At the HISS level, HfNi2Si2 [I4/mmm] (on the lattice of TiNi2Si2) (remark: without LO-TO splitting) shows a highest phonon wavenumber at q = 0 (without LO–TO splitting) of 552 cm^-1.